DFT results

Sr2HfZrO6 (I4/m) by GGA-PBEsol (remark: doubtful: the cell and its end members may not have kept one structure) -> formation energy referenced to the I4/mcm phases of SrHfO$_{3}$ and SrZrO$_{3}$ -0.030 meV per atom